Simulation summary

Calculations on an isolated neutral In–Au atom pair (lowest electronic state found, relative to the separate atoms) with scalar-relativistic LDA (remark: not checked against measurements) yield an interaction potential at an internuclear distance of 0.9 Å of 492.4 eV, an interaction potential at an internuclear distance of 1 Å of 312.4 eV, an interaction potential at an internuclear distance of 1.1 Å of 201.0 eV, an interaction potential at an internuclear distance of 1.2 Å of 130.4 eV, an interaction potential at an internuclear distance of 1.3 Å of 84.93 eV and an interaction potential at an internuclear distance of 1.4 Å of 54.32 eV. With scalar-relativistic PBE0, we obtain for an isolated neutral Ne–Ti atom pair (lowest electronic state found, relative to the separate atoms) (remark: not checked against measurements) an interaction potential at an internuclear distance of 0.125 Å of 10900.7 eV, an interaction potential at an internuclear distance of 0.15 Å of 7945.4 eV, an interaction potential at an internuclear distance of 0.2 Å of 4569.8 eV, an interaction potential at an internuclear distance of 0.25 Å of 2848.2 eV, an interaction potential at an internuclear distance of 0.3 Å of 1904.3 eV and an interaction potential at an internuclear distance of 0.35 Å of 1348.5 eV. Calculations on an isolated neutral Sr–Ta atom pair (lowest electronic state found, relative to the separate atoms) with scalar-relativistic Hartree-Fock (remark: not checked against measurements) yield an interaction potential at an internuclear distance of 0.8 Å of 581.3 eV, an interaction potential at an internuclear distance of 0.9 Å of 363.5 eV and an interaction potential at an internuclear distance of 1 Å of 232.4 eV. Calculations on an isolated pair of neutral Cl and Bi atoms (lowest electronic state found, relative to the separate atoms) with scalar-relativistic ωB97M-V (remark: not checked against measurements) yield an interaction potential at an internuclear distance of 0.3 Å of 8231.9 eV, an interaction potential at an internuclear distance of 0.35 Å of 5567.4 eV, an interaction potential at an internuclear distance of 0.4 Å of 3876.6 eV, an interaction potential at an internuclear distance of 0.45 Å of 2766.1 eV, an interaction potential at an internuclear distance of 0.5 Å of 2025.7 eV and an interaction potential at an internuclear distance of 0.6 Å of 1163.5 eV. With scalar-relativistic Hartree-Fock, we obtain for an isolated neutral Ni–Rb atom pair (lowest electronic state found, relative to the separate atoms) (remark: not checked against measurements) an interaction potential at an internuclear distance of 2 Å of 4.593 eV, an interaction potential at an internuclear distance of 2.2 Å of 3.297 eV and an interaction potential at an internuclear distance of 2.4 Å of 2.489 eV. Calculations on an isolated pair of neutral F and Sr atoms (lowest electronic state found, relative to the separate atoms) with scalar-relativistic Hartree-Fock (remark: not checked against measurements) yield an interaction potential at an internuclear distance of 1 Å of 51.65 eV, an interaction potential at an internuclear distance of 1.1 Å of 31.97 eV, an interaction potential at an internuclear distance of 1.2 Å of 19.78 eV, an interaction potential at an internuclear distance of 1.3 Å of 11.74 eV, an interaction potential at an internuclear distance of 1.4 Å of 6.202 eV and an interaction potential at an internuclear distance of 1.5 Å of 2.340 eV. Calculations on an isolated neutral Mo–Xe atom pair (lowest electronic state found, relative to the separate atoms) with scalar-relativistic Hartree-Fock (remark: not checked against measurements) yield an interaction potential at an internuclear distance of 1.4 Å of 65.45 eV, an interaction potential at an internuclear distance of 1.5 Å of 45.53 eV, an interaction potential at an internuclear distance of 1.6 Å of 32.08 eV, an interaction potential at an internuclear distance of 1.8 Å of 16.55 eV, an interaction potential at an internuclear distance of 2 Å of 8.712 eV and an interaction potential at an internuclear distance of 2.2 Å of 4.557 eV. Calculations on an isolated neutral N–Lu atom pair (lowest electronic state found, relative to the separate atoms) with scalar-relativistic ωB97M-V (remark: not checked against measurements) yield an interaction potential at an internuclear distance of 1.1 Å of 22.53 eV, an interaction potential at an internuclear distance of 1.2 Å of 11.86 eV, an interaction potential at an internuclear distance of 1.3 Å of 5.410 eV, an interaction potential at an internuclear distance of 1.4 Å of 1.453 eV, an interaction potential at an internuclear distance of 1.5 Å of -0.898 eV and an interaction potential at an internuclear distance of 1.6 Å of -2.239 eV. With scalar-relativistic Hartree-Fock, we obtain for an isolated neutral B–Ne atom pair (lowest electronic state found, relative to the separate atoms) (remark: not checked against measurements) an interaction potential at an internuclear distance of 2 Å of 0.651 eV, an interaction potential at an internuclear distance of 2.2 Å of 0.364 eV, an interaction potential at an internuclear distance of 2.4 Å of 0.198 eV and an interaction potential at an internuclear distance of 2.6 Å of 0.105 eV. With scalar-relativistic Hartree-Fock, we obtain for an isolated neutral Ne–Ir atom pair (lowest electronic state found, relative to the separate atoms) (remark: not checked against measurements) an interaction potential at an internuclear distance of 0.6 Å of 619.6 eV, an interaction potential at an internuclear distance of 0.7 Å of 354.9 eV and an interaction potential at an internuclear distance of 0.8 Å of 215.7 eV. Calculations on an isolated neutral Tc–Ru atom pair (lowest electronic state found, relative to the separate atoms) with scalar-relativistic MP2 (remark: not checked against measurements; far from CCSD(T), as second order isn't enough) yield an interaction potential at an internuclear distance of 1.4 Å of 15.52 eV, an interaction potential at an internuclear distance of 1.5 Å of 5.273 eV and an interaction potential at an internuclear distance of 1.6 Å of -0.834 eV. Calculations on an isolated neutral Ta–W atom pair (lowest electronic state found, relative to the separate atoms) with scalar-relativistic PBE0 (remark: not checked against measurements; lacks spin-orbit coupling, which matters here) yield an interaction potential at an internuclear distance of 1.1 Å of 153.1 eV, an interaction potential at an internuclear distance of 1.2 Å of 90.61 eV, an interaction potential at an internuclear distance of 1.3 Å of 52.58 eV, an interaction potential at an internuclear distance of 1.4 Å of 29.28 eV, an interaction potential at an internuclear distance of 1.5 Å of 15.15 eV and an interaction potential at an internuclear distance of 1.6 Å of 6.824 eV. Calculations on an isolated neutral Tc–Ta atom pair (lowest electronic state found, relative to the separate atoms) with scalar-relativistic Hartree-Fock (remark: not checked against measurements; lacks spin-orbit coupling, which matters here) yield an interaction potential at an internuclear distance of 1.1 Å of 129.7 eV, an interaction potential at an internuclear distance of 1.2 Å of 77.90 eV, an interaction potential at an internuclear distance of 1.3 Å of 46.50 eV, an interaction potential at an internuclear distance of 1.4 Å of 27.49 eV, an interaction potential at an internuclear distance of 1.5 Å of 16.25 eV and an interaction potential at an internuclear distance of 1.6 Å of 9.769 eV. Calculations on an isolated pair of neutral Ca and Cd atoms (lowest electronic state found, relative to the separate atoms) with scalar-relativistic ωB97M-V (remark: not checked against measurements) yield an interaction potential at an internuclear distance of 1.2 Å of 64.81 eV, an interaction potential at an internuclear distance of 1.3 Å of 44.97 eV, an interaction potential at an internuclear distance of 1.4 Å of 31.62 eV, an interaction potential at an internuclear distance of 1.5 Å of 22.60 eV, an interaction potential at an internuclear distance of 1.6 Å of 16.46 eV and an interaction potential at an internuclear distance of 1.8 Å of 9.227 eV. With scalar-relativistic Hartree-Fock, we obtain for an isolated neutral Be–In atom pair (lowest electronic state found, relative to the separate atoms) (remark: not checked against measurements) an interaction potential at an internuclear distance of 0.4 Å of 796.1 eV, an interaction potential at an internuclear distance of 0.45 Å of 585.6 eV, an interaction potential at an internuclear distance of 0.5 Å of 444.2 eV, an interaction potential at an internuclear distance of 0.6 Å of 269.5 eV, an interaction potential at an internuclear distance of 0.7 Å of 163.2 eV and an interaction potential at an internuclear distance of 0.8 Å of 100.1 eV. With scalar-relativistic LDA, we obtain for an isolated neutral Li–As atom pair (lowest electronic state found, relative to the separate atoms) (remark: not checked against measurements) an interaction potential at an internuclear distance of 0.1 Å of 6985.3 eV, an interaction potential at an internuclear distance of 0.125 Å of 4859.0 eV, an interaction potential at an internuclear distance of 0.15 Å of 3525.9 eV, an interaction potential at an internuclear distance of 0.2 Å of 2007.2 eV, an interaction potential at an internuclear distance of 0.25 Å of 1237.7 eV and an interaction potential at an internuclear distance of 0.3 Å of 817.2 eV. With scalar-relativistic MP2, we obtain for an isolated neutral Zn–As atom pair (lowest electronic state found, relative to the separate atoms) (remark: not checked against measurements) an interaction potential at an internuclear distance of 1.1 Å of 63.18 eV, an interaction potential at an internuclear distance of 1.2 Å of 39.84 eV, an interaction potential at an internuclear distance of 1.3 Å of 25.41 eV, an interaction potential at an internuclear distance of 1.4 Å of 16.21 eV, an interaction potential at an internuclear distance of 1.5 Å of 10.26 eV and an interaction potential at an internuclear distance of 1.6 Å of 6.385 eV. With scalar-relativistic CCSD(T), we obtain for an isolated neutral Be–Tc atom pair (lowest electronic state found, relative to the separate atoms) (remark: not checked against measurements) an interaction potential at an internuclear distance of 0.1 Å of 11641.0 eV, an interaction potential at an internuclear distance of 0.125 Å of 8011.9 eV, an interaction potential at an internuclear distance of 0.15 Å of 5791.4 eV, an interaction potential at an internuclear distance of 0.2 Å of 3390.6 eV, an interaction potential at an internuclear distance of 0.25 Å of 2203.7 eV and an interaction potential at an internuclear distance of 0.3 Å of 1494.0 eV. With scalar-relativistic r2SCAN, we obtain for an isolated neutral Kr–Pd atom pair (lowest electronic state found, relative to the separate atoms) (remark: not checked against measurements) an interaction potential at an internuclear distance of 2.2 Å of 0.049 eV and an interaction potential at an internuclear distance of 2.4 Å of -0.283 eV. With scalar-relativistic Hartree-Fock, we obtain for an isolated neutral Cl–Te atom pair (lowest electronic state found, relative to the separate atoms) (remark: not checked against measurements) an interaction potential at an internuclear distance of 0.6 Å of 956.7 eV, an interaction potential at an internuclear distance of 0.7 Å of 572.7 eV, an interaction potential at an internuclear distance of 0.8 Å of 357.5 eV, an interaction potential at an internuclear distance of 0.9 Å of 234.7 eV, an interaction potential at an internuclear distance of 1 Å of 158.9 eV and an interaction potential at an internuclear distance of 1.1 Å of 109.1 eV. Calculations on an isolated neutral V–Ru atom pair (lowest electronic state found, relative to the separate atoms) with scalar-relativistic PBE0 (remark: not checked against measurements) yield an interaction potential at an internuclear distance of 0.25 Å of 10359.7 eV, an interaction potential at an internuclear distance of 0.3 Å of 6832.1 eV, an interaction potential at an internuclear distance of 0.35 Å of 4564.5 eV, an interaction potential at an internuclear distance of 0.4 Å of 3182.6 eV, an interaction potential at an internuclear distance of 0.45 Å of 2286.1 eV and an interaction potential at an internuclear distance of 0.5 Å of 1678.0 eV. Calculations on an isolated neutral S–Ru atom pair (lowest electronic state found, relative to the separate atoms) with scalar-relativistic CCSD(T) (remark: not checked against measurements) yield an interaction potential at an internuclear distance of 0.3 Å of 5043.7 eV, an interaction potential at an internuclear distance of 0.35 Å of 3516.2 eV, an interaction potential at an internuclear distance of 0.4 Å of 2471.7 eV, an interaction potential at an internuclear distance of 0.45 Å of 1761.5 eV, an interaction potential at an internuclear distance of 0.5 Å of 1291.1 eV and an interaction potential at an internuclear distance of 0.6 Å of 741.0 eV. Calculations on an isolated neutral Ba–Hg atom pair (lowest electronic state found, relative to the separate atoms) with scalar-relativistic LDA (remark: not checked against measurements) yield an interaction potential at an internuclear distance of 0.9 Å of 575.2 eV, an interaction potential at an internuclear distance of 1 Å of 361.8 eV, an interaction potential at an internuclear distance of 1.1 Å of 230.7 eV, an interaction potential at an internuclear distance of 1.2 Å of 149.9 eV, an interaction potential at an internuclear distance of 1.3 Å of 99.12 eV and an interaction potential at an internuclear distance of 1.4 Å of 66.56 eV. With scalar-relativistic CCSD(T), we obtain for an isolated pair of neutral Zn and Pt atoms (lowest electronic state found, relative to the separate atoms) (remark: not checked against measurements; lacks spin-orbit coupling, which matters here; less sure, as one determinant describes the pair poorly) an interaction potential at an internuclear distance of 2.2 Å of -1.452 eV. Calculations on an isolated neutral Al–Hg atom pair (lowest electronic state found, relative to the separate atoms) with scalar-relativistic MP2 (remark: not checked against measurements) yield an interaction potential at an internuclear distance of 2 Å of 1.925 eV, an interaction potential at an internuclear distance of 2.2 Å of 0.651 eV, an interaction potential at an internuclear distance of 2.4 Å of 0.063 eV and an interaction potential at an internuclear distance of 2.6 Å of -0.199 eV. With scalar-relativistic r2SCAN, we obtain for an isolated neutral Tc–Bi atom pair (lowest electronic state found, relative to the separate atoms) (remark: not checked against measurements; r2SCAN's free Tc atom has a configuration that isn't the lowest in CCSD(T); lacks spin-orbit coupling, which matters here) an interaction potential at an internuclear distance of 1.2 Å of 133.8 eV, an interaction potential at an internuclear distance of 1.3 Å of 89.23 eV, an interaction potential at an internuclear distance of 1.4 Å of 59.44 eV, an interaction potential at an internuclear distance of 1.5 Å of 39.68 eV, an interaction potential at an internuclear distance of 1.6 Å of 25.66 eV and an interaction potential at an internuclear distance of 1.8 Å of 9.591 eV. Calculations on an isolated pair of neutral Cl and Sb atoms (lowest electronic state found, relative to the separate atoms) with scalar-relativistic ωB97M-V (remark: not checked against measurements) yield an interaction potential at an internuclear distance of 1.2 Å of 66.87 eV, an interaction potential at an internuclear distance of 1.3 Å of 44.40 eV, an interaction potential at an internuclear distance of 1.4 Å of 28.58 eV, an interaction potential at an internuclear distance of 1.5 Å of 17.58 eV, an interaction potential at an internuclear distance of 1.6 Å of 10.06 eV and an interaction potential at an internuclear distance of 1.8 Å of 1.664 eV. With scalar-relativistic PBE0, we obtain for an isolated neutral O–Nb atom pair (lowest electronic state found, relative to the separate atoms) (remark: not checked against measurements) an interaction potential at an internuclear distance of 0.45 Å of 909.2 eV, an interaction potential at an internuclear distance of 0.5 Å of 676.2 eV, an interaction potential at an internuclear distance of 0.6 Å of 384.7 eV, an interaction potential at an internuclear distance of 0.7 Å of 215.6 eV, an interaction potential at an internuclear distance of 0.8 Å of 118.7 eV and an interaction potential at an internuclear distance of 0.9 Å of 64.49 eV. Calculations on an isolated neutral Co–Ta atom pair (lowest electronic state found, relative to the separate atoms) with scalar-relativistic Hartree-Fock (remark: not checked against measurements) yield an interaction potential at an internuclear distance of 0.3 Å of 10743.0 eV, an interaction potential at an internuclear distance of 0.35 Å of 7101.8 eV, an interaction potential at an internuclear distance of 0.4 Å of 4784.1 eV, an interaction potential at an internuclear distance of 0.45 Å of 3322.1 eV, an interaction potential at an internuclear distance of 0.5 Å of 2373.3 eV and an interaction potential at an internuclear distance of 0.6 Å of 1274.5 eV. With scalar-relativistic r2SCAN, we obtain for an isolated neutral Ca–Ti atom pair (lowest electronic state found, relative to the separate atoms) (remark: not checked against measurements) an interaction potential at an internuclear distance of 0.5 Å of 903.0 eV, an interaction potential at an internuclear distance of 0.6 Å of 534.2 eV and an interaction potential at an internuclear distance of 0.7 Å of 317.6 eV. Calculations on an isolated pair of neutral Mg and Hf atoms (lowest electronic state found, relative to the separate atoms) with scalar-relativistic CCSD(T) (remark: not checked against measurements) yield an interaction potential at an internuclear distance of 0.25 Å of 8230.5 eV, an interaction potential at an internuclear distance of 0.3 Å of 5232.9 eV, an interaction potential at an internuclear distance of 0.35 Å of 3469.9 eV, an interaction potential at an internuclear distance of 0.4 Å of 2401.3 eV, an interaction potential at an internuclear distance of 0.45 Å of 1714.9 eV and an interaction potential at an internuclear distance of 0.5 Å of 1246.6 eV. With scalar-relativistic r2SCAN, we obtain for an isolated neutral Al–Ti atom pair (lowest electronic state found, relative to the separate atoms) (remark: not checked against measurements) an interaction potential at an internuclear distance of 0.15 Å of 10030.7 eV, an interaction potential at an internuclear distance of 0.2 Å of 5737.2 eV, an interaction potential at an internuclear distance of 0.25 Å of 3616.9 eV, an interaction potential at an internuclear distance of 0.3 Å of 2471.3 eV, an interaction potential at an internuclear distance of 0.35 Å of 1730.2 eV and an interaction potential at an internuclear distance of 0.4 Å of 1210.3 eV.